DFT results

We ran rVV10 on tungsten replacing molybdenum in ZrMo2O8 in C2/m (on 1 of 8 sublattice sites) (remark: doubtful: the cells may differ in a second way, such as a distortion that only some of them made, so their differences needn't come from the stated change) and found that its computed largest spacing between adjacent energy levels near the Fermi level is 3.039 eV and its computed energy gap between occupied and unoccupied states is 3.039 eV.
When lead replacing platinum in NbPt2 in Immm (on 1 of 18 sublattice sites) is calculated with r2SCAN, the substitutional energy is 2.15 eV.
We ran PBEsol on the Y3Ag2Al (10-10) surface in P-3m1 (slab thickness = 13.1 Å) and found that its work function φ is 3.06 eV.
When a neutral hydrogen self-interstitial in Cs2SiH6 in Fm-3m (pure-element reservoirs, 36-atom supercell) is calculated with vdW-DF (remark: doubtful: it includes the strain energy of another functional's geometry), the E_form is 1.24 eV.
We ran PBEsol on a neutral missing barium atom in BaPt4In in F-43m (supercell of 24 atoms) and found that its near-Fermi-level density of states (DOS, window half-width ≈ 0.4 eV) is 0.619 states/eV per atom.
When Be2Sn2P2BiSb in P1 is calculated with HSE06, the enthalpy of mixing ΔH_mix from the Cc end members BeSnPBi and BeSnPSb is 1.166 meV/atom.
When Hg2ZnSe3 in P3m1 is calculated with MN12-SX, the computed largest spacing between adjacent energy levels near the Fermi level is 0.315 eV and the computed energy gap between occupied and unoccupied states is 0.315 eV.
When tin replacing silicon in a sheet of SiTe2 (on 1 of 8 sublattice sites) is calculated with TPSS, the electron affinity χ is 3.85 eV.